Relaxed structures from a DFT study of these cases:
- an O vacancy with added S near the interface of amorphous SiO2 on amorphous InGaZnO4
- an O vacancy near the interface of amorphous SiO2 on amorphous InGaZnO4

They can include metastable forms and reference structures, such as a clean host or a free molecule. Learned potentials proposed many of the starting structures, and made any amorphous part.

A periodic cell (Ga20In20O149SSi35Zn20), relaxed in r2SCAN:
245
Lattice="11 0 0 0 11 0 0 0 26.3236" pbc="T T T"
O 6.876 4.546 0.011
O 4.753 10.299 0.02
Si 9.302 10.07 0.102
O 7.611 9.972 0.17
O 9.762 0.546 0.391
O 6.711 1.892 0.411
Zn 0.456 5.79 0.541
O 1.533 7.495 0.504
Zn 8.839 2.138 0.583
O 4.63 3.764 0.557
Ga 6.264 0.156 0.719
O 2.156 2.516 0.693
O 2.109 10.444 0.794
In 5.393 5.802 0.938
O 9.555 6.041 0.961
O 6.633 7.469 1.142
O 9.976 9.046 1.191
In 8.621 7.553 1.897
Ga 0.895 8.718 1.898
Zn 2.991 3.881 1.962
O 9.016 3.288 2.109
In 1.896 1.02 2.167
O 1.059 4.75 2.153
O 6.038 10.768 2.479
O 4.283 5.414 2.679
Zn 4.61 9.366 2.712
Ga 10.663 3.642 2.8
O 2.702 8.457 2.823
O 5.957 2.862 3.127
O 10.935 7.49 3.086
O 0.707 10.242 3.119
O 0.391 2.021 3.22
O 3.513 10.926 3.316
O 3.101 2.513 3.394
Zn 7.827 2.569 3.413
O 8.119 8.535 3.65
Zn 3.647 6.991 3.749
Ga 5.541 4.521 3.796
Zn 7.445 10.309 3.806
O 6.998 5.652 3.885
Zn 0.794 5.912 3.852
In 5.045 1.202 3.99
O 8.521 0.899 4.132
Ga 2.231 9.864 4.124
O 5.111 8.225 4.291
O 10.323 4.574 4.424
In 10.599 0.643 4.576
In 9.918 8.202 4.776
O 2.38 6.152 4.928
Zn 6.819 7.412 4.877
Ga 2.527 2.187 5.137
O 1.67 0.545 5.344
O 6.24 10.894 5.268
In 8.383 4.959 5.367
O 7.274 3.192 5.519
O 4.752 4.602 5.45
O 2.536 9.033 5.692
O 10.147 9.967 5.734
O 4.216 1.817 5.849
O 8.565 6.967 5.856
Zn 5.103 9.326 5.97
O 1.789 3.578 6.108
O 0.146 7.091 6.108
O 10.081 1.902 6.229
Zn 10.846 3.698 6.224
In 7.908 1.254 6.267
Ga 3.114 4.937 6.297
Ga 1.886 7.494 6.43
Ga 5.61 3.558 6.769
O 6.232 7.965 6.998
In 1.987 10.499 7.229
O 9.472 4.796 7.262
O 2.978 6.404 7.41
O 6.142 1.88 7.531
Ga 9.957 6.671 7.494
O 4.248 10.13 7.514
Ga 4.535 0.962 7.627
O 6.606 4.916 7.684
Zn 9.923 9.962 7.654
O 3.91 3.864 7.785
O 7.945 10.705 7.78
Ga 7.476 8.881 7.977
O 2.755 1.24 8.114
Zn 10.432 1.746 8.244
O 1.558 8.673 8.204
O 9.201 8.219 8.252
O 0.288 0.037 8.42
O 8.558 2.242 8.385
Zn 5.709 6.546 8.44
Ga 2.456 2.985 8.523
Ga 7.96 4.004 8.604
O 0.632 3.278 8.792
O 0.293 6.236 8.797
Ga 7.033 1.234 9.21
In 2.255 7.032 9.335
O 4.393 7.604 9.507
O 5.147 0.654 9.579
Ga 10.79 4.713 9.639
O 6.864 8.99 9.717
In 4.798 9.594 9.659
O 6.729 3.134 9.899
O 8.953 4.896 9.9
Zn 0.899 9.6 9.951
O 3.137 2.762 10.295
Zn 4.962 3.582 10.388
O 6.413 6.17 10.5
S 3.411 5.325 10.675
O 2.89 10.005 10.748
O 7.728 0.589 10.813
O 10.373 10.319 10.894
In 8.421 9.552 10.972
In 3.124 0.945 11.122
O 1.385 7.985 11.124
Ga 8.025 5.819 11.247
O 9.732 2.468 11.443
O 0.384 4.893 11.389
Ga 4.936 6.798 11.379
In 7.688 2.507 11.748
Zn 1.99 3.782 11.657
O 9.027 7.292 11.717
Ga 10.59 0.898 11.851
O 1.282 1.692 12.027
O 4.823 8.508 12.107
O 5.598 2.504 12.234
In 0.202 6.853 12.396
O 7.724 4.522 12.565
Zn 10.237 3.886 12.66
In 2.731 8.829 12.758
O 7.646 9.478 12.923
O 3.571 1.123 13.188
O 4.677 5.684 13.207
O 9.98 0.064 13.443
O 2.237 6.793 13.426
Si 5.109 1.56 13.52
O 2.485 4.09 13.543
O 5.948 0.165 13.588
Zn 8.581 7.882 13.621
Ga 5.81 9.204 13.574
O 10.177 5.544 13.713
O 10.471 8.379 13.733
O 1.425 10.15 13.738
Zn 7.946 0.197 13.807
Si 3.179 5.544 13.922
In 6.111 4.258 13.966
In 1.856 2.06 14.12
O 8.205 2.095 14.054
O 10.821 2.736 14.163
Si 10.894 9.883 14.154
O 6.708 7.74 14.449
O 4.121 9.193 14.539
O 5.249 2.56 14.75
Si 9.45 2.558 15.02
Si 9.771 5.461 15.274
O 3.431 5.605 15.527
O 9.067 4.037 15.588
O 6.439 5.31 15.638
O 8.711 6.68 15.556
Si 7.054 6.757 15.709
O 10.436 10.043 15.723
O 2.081 2.033 16.091
Si 4.083 9.686 16.098
O 9.741 1.552 16.247
O 0.102 5.633 16.15
O 5.42 10.586 16.26
O 2.776 10.53 16.506
O 7.933 10.751 16.456
Si 9.541 0.001 16.664
Si 3.623 5.088 17.046
O 4.434 3.709 17.088
O 6.665 7.456 17.106
O 4.229 8.475 17.145
Si 6.546 0.162 17.244
Si 2.493 0.98 17.211
O 6.35 1.76 17.416
O 2.134 4.918 17.69
Si 0.625 5.492 17.66
Si 5.262 7.503 17.919
O 3.831 1.388 18.05
Si 5.004 2.503 17.971
O 4.482 6.099 17.987
O 9.94 10.746 18.198
O 1.316 0.854 18.311
O 0.602 6.995 18.276
O 10.606 4.549 18.502
O 6.488 10.49 18.717
Si 10.925 0.686 19.086
O 10.098 2.063 19.277
O 5.396 3.074 19.443
O 5.722 8.062 19.379
O 2.621 8.128 19.604
Si 1.186 7.383 19.718
Si 10.349 3.573 19.764
Si 5.881 9.599 19.917
O 4.361 9.982 20.35
O 3.127 3.952 20.424
O 0.214 0.021 20.519
O 1.394 6.02 20.548
O 0.187 8.382 20.508
O 0.656 3.516 20.697
Si 4.708 3.83 20.679
O 9.107 4.104 20.682
O 5.233 5.355 20.869
Si 3.343 8.845 20.874
Si 1.797 4.561 21.083
O 6.754 9.783 21.254
Si 0.607 9.708 21.357
O 2.187 9.605 21.71
O 4.043 7.67 21.762
O 4.958 2.998 22.041
Si 5.009 6.409 22.074
Si 8.817 3.954 22.268
O 6.482 6.954 22.399
O 7.538 3.015 22.521
O 1.946 4.722 22.676
O 8.895 8.018 22.843
O 10.847 9.764 22.76
Si 6.77 10.356 22.788
O 6.083 0.819 22.89
Si 6.111 2.418 23.006
O 10.156 3.41 22.985
O 8.529 5.393 23.016
O 8.351 10.591 23.113
Si 7.843 6.866 23.221
O 4.386 5.575 23.346
Si 9.436 9.443 23.428
O 6.099 9.342 23.828
Si 2.933 5.06 23.894
O 5.785 2.889 24.524
Si 10.565 3.424 24.558
O 2.356 6.337 24.728
O 0.74 2.342 24.789
O 2.979 3.688 24.766
O 7.557 6.902 24.826
O 9.679 9.368 25.013
O 2.991 0.919 25.096
O 10.898 4.916 25.149
O 2.825 9.082 25.059
O 9.128 3.152 25.303
Si 2.248 2.365 25.404
In 8.696 5.246 25.628
In 6.174 8.447 25.638
Si 2.743 7.577 25.704
Si 3.15 10.475 25.874
Si 5.941 3.214 26.1
O 4.293 7.282 26.192

A periodic cell (Ga20In20O149SSi35Zn20, charge +1, net moment 1 μB), relaxed in r2SCAN:
245
Lattice="11 0 0 0 11 0 0 0 26.3236" pbc="T T T"
Si 9.317 10.079 0.107
O 4.749 10.284 0.052
O 7.626 9.969 0.18
O 6.73 1.887 0.419
O 9.781 0.544 0.451
Zn 0.445 5.782 0.549
O 1.538 7.476 0.497
Zn 8.846 2.136 0.554
O 4.651 3.738 0.574
Ga 6.276 0.149 0.722
O 2.158 2.5 0.71
O 2.094 10.421 0.79
In 5.401 5.792 0.908
O 9.539 6.019 0.965
O 6.62 7.477 1.146
O 9.993 9.033 1.176
Zn 2.994 3.87 1.948
In 8.615 7.564 1.863
Ga 0.902 8.716 1.871
O 9.042 3.233 2.133
In 1.883 0.996 2.166
O 1.051 4.723 2.162
O 6.042 10.775 2.487
O 4.287 5.397 2.656
Zn 4.608 9.363 2.674
Ga 10.684 3.597 2.821
O 2.711 8.45 2.802
O 10.949 7.476 3.065
O 0.72 10.237 3.118
O 5.99 2.827 3.173
O 0.442 2.007 3.306
O 3.499 10.924 3.306
Zn 7.842 2.445 3.364
O 3.132 2.535 3.424
O 8.134 8.529 3.646
Zn 3.655 6.982 3.708
Ga 5.522 4.497 3.769
Zn 0.777 5.895 3.841
Zn 7.393 10.272 3.847
O 6.986 5.612 3.872
In 5.024 1.182 3.998
Ga 2.238 9.83 4.116
O 8.528 0.834 4.198
O 5.119 8.211 4.259
O 10.346 4.504 4.466
In 10.617 0.599 4.622
Zn 6.813 7.389 4.839
In 9.924 8.168 4.755
O 2.389 6.128 4.887
Ga 2.535 2.189 5.137
In 8.389 4.907 5.296
O 6.169 10.873 5.285
O 1.718 0.545 5.371
O 4.736 4.588 5.439
O 7.239 3.164 5.619
O 2.623 8.998 5.676
O 10.476 9.846 5.745
O 8.55 6.923 5.818
O 4.234 1.854 5.896
Zn 5.027 9.292 5.972
O 0.128 6.967 6.051
Ga 3.106 4.959 6.248
In 7.893 1.224 6.319
O 10.077 1.844 6.285
O 1.826 3.525 6.254
Zn 10.824 3.64 6.292
Ga 1.84 7.492 6.394
Ga 5.602 3.484 6.704
O 6.213 7.95 6.965
In 1.965 10.483 7.216
O 9.376 4.75 7.254
O 2.852 6.337 7.411
Ga 9.908 6.615 7.445
Ga 4.49 0.921 7.645
O 6.104 1.805 7.609
Zn 10.02 9.818 7.636
O 4.226 10.098 7.584
O 8.129 10.562 7.565
O 3.957 3.834 7.845
O 6.489 4.883 7.759
Ga 7.486 8.866 7.919
O 1.429 8.645 8.07
O 2.731 1.224 8.189
O 9.171 8.127 8.249
Zn 10.329 1.651 8.316
Zn 5.655 6.582 8.347
O 8.477 2.222 8.438
Ga 2.34 2.993 8.383
O 0.296 0.001 8.468
Ga 7.95 4.023 8.576
O 0.526 3.248 8.745
O 0.225 6.176 8.767
Ga 6.866 1.399 9.347
In 2.07 7.093 9.286
O 4.267 7.582 9.29
O 6.843 9.098 9.65
O 5.039 0.67 9.694
Zn 4.875 3.929 9.683
Ga 10.741 4.672 9.655
In 4.772 9.544 9.771
O 6.632 3.237 9.928
O 8.913 4.888 9.919
Zn 0.902 9.752 10.016
O 3.084 2.99 10.207
S 3.542 5.602 10.58
O 6.431 6.333 10.622
O 7.659 0.675 10.841
O 2.87 10.1 10.765
O 10.318 10.413 10.909
In 3.245 1.097 10.98
In 8.376 9.648 10.96
O 1.351 8.075 11.085
O 0.45 4.945 11.35
Ga 8.052 5.859 11.28
O 9.741 2.543 11.437
Zn 2.023 3.826 11.604
O 9.079 7.324 11.715
In 7.697 2.619 11.768
Ga 5.099 6.71 11.791
Ga 10.602 0.977 11.87
O 1.319 1.747 11.953
O 4.832 8.537 12.073
O 5.716 2.537 12.422
In 0.209 6.92 12.377
O 7.753 4.593 12.618
Zn 10.309 3.934 12.668
In 2.724 8.942 12.744
O 7.661 9.51 12.927
O 3.609 1.112 13.08
O 4.701 5.639 13.291
O 2.291 6.839 13.357
O 9.968 0.131 13.454
O 2.489 4.128 13.466
Si 5.108 1.533 13.58
Zn 8.606 7.919 13.601
Ga 5.813 9.243 13.581
O 5.963 0.149 13.658
O 10.269 5.581 13.709
O 10.505 8.444 13.723
O 1.416 10.264 13.734
Zn 7.95 0.245 13.848
Si 3.151 5.563 13.934
In 1.887 2.009 14.054
O 8.194 2.161 14.088
O 10.84 2.734 14.134
In 6.158 4.099 14.054
Si 10.889 9.953 14.161
O 6.637 7.679 14.322
O 4.104 9.22 14.519
O 5.116 2.481 14.86
Si 9.48 2.597 15.021
Si 9.789 5.52 15.252
O 8.675 6.719 15.443
O 3.362 5.615 15.532
O 9.113 4.087 15.57
O 6.439 5.287 15.63
Si 7.011 6.754 15.626
O 10.429 10.088 15.726
O 2.082 2.068 16.026
Si 4.059 9.71 16.089
O 0.073 5.74 16.178
O 9.754 1.596 16.253
O 5.416 10.572 16.273
O 7.927 10.804 16.43
O 2.756 10.571 16.463
Si 9.535 0.047 16.671
O 6.607 7.502 16.991
O 4.405 3.743 17.099
Si 3.583 5.111 17.06
O 4.168 8.489 17.125
Si 6.538 0.188 17.241
Si 2.473 1.024 17.167
O 6.327 1.784 17.401
O 2.097 4.951 17.705
Si 0.593 5.54 17.685
Si 5.239 7.534 17.873
O 3.803 1.413 18.023
Si 4.98 2.524 17.962
O 4.468 6.128 17.965
O 1.276 0.912 18.245
O 9.917 10.78 18.204
O 0.582 7.029 18.323
O 10.572 4.578 18.5
O 6.508 10.526 18.716
Si 10.92 0.722 19.076
O 10.08 2.089 19.287
O 5.743 8.086 19.317
O 5.384 3.081 19.436
O 2.626 8.137 19.627
Si 10.335 3.6 19.766
Si 1.185 7.406 19.759
Si 5.897 9.609 19.898
O 4.377 9.988 20.335
O 3.128 3.984 20.412
O 0.265 0.054 20.494
O 0.196 8.415 20.543
O 1.387 6.043 20.592
O 0.655 3.537 20.68
Si 4.708 3.848 20.672
O 9.104 4.135 20.697
O 5.245 5.369 20.864
Si 3.359 8.862 20.885
Si 1.797 4.572 21.087
O 6.764 9.763 21.243
Si 0.632 9.752 21.363
O 2.21 9.632 21.724
O 4.073 7.689 21.767
O 4.956 3.018 22.037
Si 5.024 6.417 22.076
Si 8.823 3.969 22.281
O 6.501 6.954 22.408
O 7.537 3.041 22.537
O 1.956 4.685 22.684
O 6.083 0.825 22.841
O 10.853 9.829 22.755
Si 6.769 10.361 22.769
O 8.918 8.038 22.852
Si 6.109 2.421 22.992
O 10.166 3.414 22.985
O 8.551 5.406 23.053
O 8.346 10.606 23.106
Si 7.863 6.888 23.228
O 4.394 5.576 23.343
Si 9.449 9.476 23.42
O 6.093 9.366 23.827
Si 2.943 5.05 23.891
O 5.777 2.851 24.523
Si 10.58 3.423 24.554
O 2.357 6.331 24.712
O 0.752 2.339 24.797
O 2.991 3.69 24.791
O 7.573 6.93 24.835
O 9.699 9.413 25.006
O 3.002 0.913 25.115
O 2.834 9.073 25.058
O 10.908 4.913 25.154
O 9.14 3.15 25.296
Si 2.258 2.36 25.413
In 8.704 5.249 25.599
In 6.172 8.451 25.625
Si 2.746 7.563 25.692
Si 3.15 10.462 25.878
Si 5.951 3.198 26.09
O 4.297 7.27 26.179
O 6.88 4.54 26.302

A periodic cell (Ga20In20O149SSi35Zn20, charge +1, net moment 1 μB), relaxed in r2SCAN:
245
Lattice="11 0 0 0 11 0 0 0 26.3236" pbc="T T T"
Si 9.316 10.076 0.113
O 4.739 10.275 0.063
O 7.624 9.969 0.176
O 6.729 1.885 0.404
O 9.78 0.539 0.469
O 1.529 7.465 0.488
Zn 8.838 2.131 0.561
O 4.65 3.732 0.571
Zn 0.44 5.769 0.559
Ga 6.273 0.15 0.711
O 2.15 2.497 0.705
O 2.075 10.417 0.774
In 5.399 5.79 0.896
O 9.532 6.002 0.97
O 6.622 7.471 1.143
O 9.987 9.021 1.175
Zn 2.985 3.865 1.943
In 8.616 7.551 1.87
Ga 0.891 8.7 1.867
In 1.86 0.987 2.151
O 9.034 3.207 2.152
O 1.04 4.708 2.173
O 6.04 10.784 2.476
O 4.277 5.393 2.64
Zn 4.597 9.365 2.629
Ga 10.676 3.578 2.83
O 2.689 8.443 2.782
O 10.936 7.455 3.058
O 0.707 10.227 3.111
O 5.995 2.824 3.157
O 0.448 1.997 3.332
O 3.486 10.921 3.269
Zn 7.84 2.421 3.396
O 3.134 2.53 3.416
Ga 5.517 4.492 3.744
Zn 3.649 6.983 3.682
O 8.146 8.531 3.652
Zn 7.372 10.263 3.842
O 6.977 5.612 3.864
Zn 0.753 5.877 3.863
In 5.001 1.189 3.969
Ga 2.236 9.827 4.097
O 8.532 0.802 4.214
O 5.118 8.214 4.197
O 10.326 4.478 4.474
In 10.616 0.568 4.631
Zn 6.811 7.399 4.811
In 9.941 8.156 4.76
O 2.392 6.114 4.873
Ga 2.513 2.182 5.122
In 8.371 4.896 5.282
O 6.135 10.882 5.259
O 1.728 0.526 5.364
O 4.73 4.566 5.412
O 7.238 3.132 5.609
O 2.679 8.992 5.64
O 8.569 6.91 5.806
O 10.572 9.803 5.759
O 4.222 1.861 5.89
Zn 4.991 9.321 5.918
O 0.173 6.919 6.03
O 1.786 3.526 6.213
Ga 3.09 4.915 6.213
In 7.883 1.188 6.335
O 10.076 1.791 6.312
Zn 10.789 3.597 6.302
Ga 1.897 7.478 6.365
Ga 5.575 3.43 6.665
O 6.176 7.943 6.865
O 9.338 4.729 7.246
In 1.941 10.45 7.203
O 3.103 6.386 7.337
Ga 9.935 6.575 7.418
O 8.136 10.45 7.462
Ga 4.455 0.904 7.643
O 6.076 1.772 7.606
Zn 10.011 9.752 7.63
O 4.213 10.082 7.586
O 3.892 3.818 7.818
O 6.373 4.851 7.755
Zn 5.211 6.573 7.921
Ga 7.465 8.769 7.905
O 1.443 8.569 7.976
O 2.696 1.204 8.178
O 9.168 8.055 8.248
Zn 10.298 1.596 8.345
O 8.44 2.21 8.429
Ga 2.314 2.968 8.419
O 0.282 10.931 8.492
Ga 7.902 4.041 8.565
O 0.492 3.201 8.747
O 0.307 6.085 8.688
In 2.071 7.106 9.283
O 4.238 7.604 9.306
Ga 6.816 1.42 9.355
Zn 4.893 4.029 9.607
O 6.846 9.111 9.623
O 5.009 0.672 9.705
Ga 10.728 4.647 9.651
In 4.776 9.543 9.79
O 6.614 3.253 9.928
O 8.903 4.905 9.892
Zn 0.897 9.801 10.091
O 3.075 3.01 10.211
S 3.559 5.63 10.584
O 7.622 0.676 10.83
O 6.452 6.332 10.774
O 2.858 10.121 10.791
O 10.293 10.445 10.942
In 3.25 1.122 11.002
In 8.357 9.661 10.956
O 1.335 8.088 11.065
O 0.421 4.951 11.346
Ga 8.085 5.856 11.308
O 9.736 2.544 11.427
Zn 2.004 3.847 11.604
O 9.114 7.327 11.724
In 7.694 2.608 11.757
Ga 10.6 1 11.912
Ga 5.108 6.718 11.866
O 1.32 1.758 11.967
O 4.822 8.558 12.089
In 0.22 6.931 12.386
O 5.732 2.56 12.451
O 7.868 4.554 12.646
Zn 10.225 3.969 12.672
In 2.73 8.96 12.761
O 7.663 9.525 12.93
O 3.612 1.142 13.098
O 4.698 5.626 13.334
O 2.302 6.852 13.353
O 9.968 0.146 13.489
O 2.471 4.145 13.471
Si 5.113 1.55 13.602
Zn 8.614 7.933 13.596
Ga 5.816 9.259 13.589
O 5.964 0.163 13.666
O 10.303 5.604 13.736
O 10.512 8.457 13.738
O 1.417 10.274 13.742
Zn 7.951 0.251 13.882
Si 3.145 5.569 13.953
In 1.882 2.051 14.062
O 8.183 2.169 14.122
O 10.823 2.75 14.12
In 6.209 4.088 14.073
Si 10.894 9.962 14.182
O 6.64 7.686 14.318
O 4.111 9.232 14.534
O 5.129 2.492 14.885
Si 9.482 2.611 15.035
Si 9.801 5.54 15.268
O 8.68 6.735 15.448
O 9.124 4.104 15.584
O 6.45 5.299 15.635
O 3.329 5.632 15.553
Si 7.016 6.768 15.627
O 10.443 10.095 15.75
O 2.075 2.09 16.035
Si 4.064 9.728 16.101
O 0.078 5.763 16.201
O 9.772 1.61 16.265
O 5.425 10.585 16.283
O 7.937 10.822 16.435
O 2.761 10.593 16.466
Si 9.546 0.061 16.684
O 6.603 7.518 16.987
O 4.404 3.761 17.105
Si 3.575 5.125 17.075
O 4.166 8.511 17.143
Si 6.547 0.203 17.249
Si 2.473 1.044 17.172
O 6.333 1.798 17.408
O 2.095 4.961 17.734
Si 0.593 5.557 17.707
Si 5.239 7.549 17.877
O 3.806 1.431 18.026
Si 4.985 2.54 17.963
O 4.467 6.145 17.971
O 9.919 10.793 18.219
O 1.28 0.926 18.253
O 0.585 7.045 18.344
O 10.567 4.595 18.513
O 6.518 10.538 18.723
Si 10.925 0.736 19.088
O 10.081 2.1 19.296
O 5.753 8.096 19.321
O 5.391 3.098 19.436
O 2.634 8.148 19.644
Si 10.333 3.611 19.775
Si 1.192 7.42 19.778
Si 5.907 9.618 19.903
O 4.389 9.997 20.346
O 3.131 3.995 20.405
O 0.276 0.07 20.505
O 1.392 6.056 20.609
O 0.205 8.431 20.561
O 0.656 3.548 20.685
Si 4.71 3.859 20.671
O 9.102 4.144 20.705
O 5.246 5.38 20.869
Si 3.369 8.874 20.9
Si 1.802 4.579 21.088
O 6.777 9.764 21.248
Si 0.642 9.769 21.376
O 2.221 9.649 21.737
O 4.081 7.7 21.782
O 4.953 3.023 22.033
Si 5.03 6.424 22.084
Si 8.822 3.974 22.288
O 6.509 6.958 22.414
O 7.532 3.051 22.541
O 1.967 4.678 22.685
O 6.085 0.829 22.831
O 10.86 9.847 22.766
Si 6.774 10.366 22.772
O 8.926 8.047 22.855
Si 6.105 2.425 22.987
O 10.163 3.411 22.989
O 8.559 5.411 23.063
O 8.349 10.613 23.114
Si 7.873 6.896 23.232
O 4.402 5.577 23.349
Si 9.455 9.485 23.426
O 6.093 9.375 23.832
Si 2.95 5.046 23.892
O 5.765 2.848 24.517
Si 10.581 3.416 24.558
O 2.359 6.327 24.708
O 0.754 2.332 24.791
O 2.994 3.687 24.792
O 7.582 6.938 24.839
O 9.705 9.419 25.011
O 3.006 0.909 25.112
O 2.83 9.068 25.053
O 10.911 4.905 25.157
O 9.143 3.143 25.303
Si 2.259 2.356 25.408
In 8.705 5.246 25.595
In 6.175 8.45 25.625
Si 2.741 7.559 25.688
Si 3.142 10.456 25.874
Si 5.948 3.196 26.081
O 4.293 7.272 26.18
O 6.875 4.54 26.286

A periodic cell (Ga20In20O149SSi35Zn20, charge +1, net moment 1 μB), relaxed in r2SCAN:
245
Lattice="11 0 0 0 11 0 0 0 26.3236" pbc="T T T"
Si 9.317 10.078 0.107
O 4.747 10.28 0.056
O 7.626 9.968 0.179
O 6.729 1.885 0.416
O 9.781 0.542 0.454
O 1.537 7.471 0.496
Zn 8.843 2.134 0.558
O 4.651 3.736 0.573
Zn 0.446 5.777 0.55
Ga 6.275 0.147 0.718
O 2.158 2.497 0.709
O 2.09 10.418 0.787
In 5.402 5.79 0.906
O 9.539 6.012 0.967
O 6.624 7.473 1.145
O 9.993 9.03 1.175
Zn 2.992 3.868 1.947
In 8.619 7.559 1.865
Ga 0.9 8.713 1.869
O 9.039 3.226 2.14
In 1.877 0.993 2.163
O 1.048 4.717 2.164
O 6.041 10.777 2.484
O 4.284 5.396 2.652
Zn 4.604 9.364 2.662
Ga 10.681 3.592 2.824
O 2.703 8.449 2.798
O 10.943 7.471 3.063
O 0.716 10.235 3.117
O 5.989 2.827 3.168
O 0.443 2.004 3.312
O 3.495 10.923 3.299
Zn 7.84 2.441 3.375
O 3.133 2.534 3.424
O 8.137 8.53 3.647
Zn 3.652 6.982 3.701
Ga 5.519 4.496 3.765
Zn 0.77 5.891 3.844
Zn 7.388 10.27 3.845
O 6.983 5.611 3.871
In 5.018 1.184 3.99
Ga 2.236 9.829 4.113
O 8.529 0.825 4.202
O 5.117 8.212 4.242
O 10.34 4.498 4.469
In 10.617 0.592 4.624
Zn 6.813 7.393 4.829
In 9.927 8.165 4.758
O 2.387 6.125 4.881
Ga 2.532 2.187 5.137
In 8.383 4.903 5.296
O 6.159 10.874 5.277
O 1.722 0.542 5.371
O 4.733 4.585 5.434
O 7.236 3.154 5.614
O 2.633 8.997 5.67
O 10.501 9.836 5.749
O 8.554 6.918 5.816
O 4.235 1.859 5.897
O 0.137 6.958 6.049
Zn 5.016 9.3 5.955
O 1.819 3.524 6.249
Ga 3.099 4.952 6.239
In 7.893 1.216 6.322
O 10.078 1.833 6.291
Zn 10.817 3.631 6.295
Ga 1.849 7.49 6.39
Ga 5.59 3.464 6.693
O 6.208 7.952 6.932
In 1.961 10.476 7.214
O 9.367 4.744 7.253
O 2.9 6.349 7.397
Ga 9.914 6.605 7.441
O 8.13 10.538 7.543
Ga 4.487 0.912 7.65
O 6.1 1.794 7.609
Zn 10.018 9.806 7.635
O 4.224 10.09 7.584
O 6.468 4.875 7.748
O 3.948 3.832 7.844
Ga 7.482 8.843 7.915
O 1.433 8.631 8.059
O 2.727 1.219 8.187
Zn 5.558 6.566 8.224
O 9.172 8.111 8.248
Zn 10.325 1.64 8.323
O 8.47 2.219 8.435
Ga 2.338 2.987 8.391
O 0.293 10.988 8.473
Ga 7.939 4.026 8.577
O 0.522 3.237 8.745
O 0.244 6.154 8.75
Ga 6.859 1.398 9.347
In 2.076 7.087 9.282
O 4.275 7.575 9.282
O 6.846 9.096 9.644
O 5.036 0.664 9.696
Zn 4.876 3.941 9.681
Ga 10.739 4.664 9.655
In 4.777 9.534 9.777
O 6.63 3.237 9.927
O 8.913 4.888 9.916
Zn 0.904 9.749 10.025
O 3.085 2.99 10.21
S 3.553 5.61 10.587
O 6.442 6.324 10.678
O 7.655 0.668 10.836
O 2.873 10.096 10.767
O 10.318 10.408 10.915
In 3.248 1.095 10.982
In 8.376 9.642 10.96
O 1.355 8.07 11.08
O 0.446 4.94 11.349
Ga 8.066 5.851 11.296
O 9.745 2.534 11.432
Zn 2.021 3.825 11.605
O 9.096 7.318 11.72
In 7.701 2.607 11.765
Ga 5.11 6.704 11.823
Ga 10.606 0.972 11.876
O 1.323 1.741 11.954
O 4.831 8.536 12.077
O 5.725 2.538 12.428
In 0.218 6.916 12.38
O 7.797 4.57 12.632
Zn 10.288 3.936 12.668
In 2.729 8.939 12.747
O 7.666 9.506 12.928
O 3.614 1.114 13.081
O 4.705 5.623 13.309
O 2.3 6.834 13.357
O 9.973 0.127 13.46
O 2.487 4.124 13.468
Si 5.113 1.531 13.583
Zn 8.614 7.917 13.601
Ga 5.817 9.241 13.582
O 5.967 0.146 13.655
O 10.285 5.58 13.717
O 10.514 8.441 13.729
O 1.421 10.261 13.736
Zn 7.954 0.239 13.857
Si 3.153 5.556 13.941
In 1.888 2.01 14.054
O 8.194 2.154 14.099
O 10.839 2.731 14.129
In 6.181 4.086 14.062
Si 10.896 9.949 14.166
O 6.639 7.672 14.317
O 4.11 9.218 14.522
O 5.125 2.475 14.866
Si 9.484 2.594 15.024
Si 9.796 5.518 15.256
O 8.679 6.717 15.441
O 3.353 5.614 15.54
O 9.119 4.085 15.572
O 6.446 5.282 15.633
Si 7.015 6.751 15.624
O 10.436 10.085 15.731
O 2.083 2.067 16.027
Si 4.064 9.71 16.091
O 0.076 5.741 16.186
O 9.763 1.595 16.257
O 5.422 10.571 16.274
O 7.934 10.804 16.431
O 2.761 10.571 16.463
Si 9.541 0.045 16.674
O 6.609 7.501 16.988
O 4.406 3.743 17.101
Si 3.583 5.11 17.066
O 4.172 8.49 17.13
Si 6.543 0.188 17.242
Si 2.476 1.024 17.168
O 6.332 1.783 17.403
O 2.099 4.95 17.716
Si 0.595 5.54 17.693
Si 5.243 7.533 17.873
O 3.807 1.412 18.023
Si 4.984 2.523 17.963
O 4.471 6.128 17.967
O 1.281 0.911 18.247
O 9.921 10.778 18.208
O 0.583 7.03 18.329
O 10.573 4.579 18.505
O 6.513 10.525 18.717
Si 10.925 0.721 19.079
O 10.083 2.087 19.289
O 5.75 8.084 19.317
O 5.387 3.081 19.436
O 2.628 8.135 19.632
Si 10.336 3.598 19.769
Si 1.187 7.406 19.765
Si 5.902 9.607 19.898
O 4.382 9.985 20.336
O 3.131 3.986 20.41
O 0.271 0.055 20.498
O 0.199 8.416 20.548
O 1.387 6.043 20.597
O 0.657 3.536 20.683
Si 4.71 3.847 20.672
O 9.104 4.132 20.7
O 5.249 5.368 20.866
Si 3.363 8.86 20.888
Si 1.799 4.571 21.088
O 6.768 9.761 21.244
Si 0.637 9.753 21.367
O 2.215 9.632 21.727
O 4.077 7.687 21.771
O 4.956 3.015 22.036
Si 5.028 6.415 22.078
Si 8.823 3.966 22.283
O 6.505 6.952 22.41
O 7.536 3.04 22.539
O 1.96 4.681 22.685
O 6.084 0.823 22.841
O 10.857 9.831 22.758
Si 6.772 10.359 22.77
O 8.922 8.038 22.852
Si 6.108 2.419 22.991
O 10.165 3.409 22.987
O 8.554 5.404 23.055
O 8.348 10.605 23.106
Si 7.868 6.887 23.229
O 4.398 5.573 23.345
Si 9.451 9.476 23.421
O 6.095 9.365 23.828
Si 2.947 5.046 23.892
O 5.774 2.849 24.522
Si 10.581 3.418 24.556
O 2.361 6.326 24.713
O 0.753 2.335 24.797
O 2.993 3.686 24.791
O 7.577 6.93 24.836
O 9.701 9.413 25.007
O 3.003 0.909 25.115
O 2.833 9.069 25.058
O 10.91 4.909 25.154
O 9.141 3.147 25.299
Si 2.259 2.357 25.412
In 8.706 5.247 25.599
In 6.175 8.448 25.625
Si 2.746 7.559 25.692
Si 3.148 10.458 25.878
Si 5.95 3.197 26.088
O 4.298 7.269 26.181
O 6.879 4.538 26.298
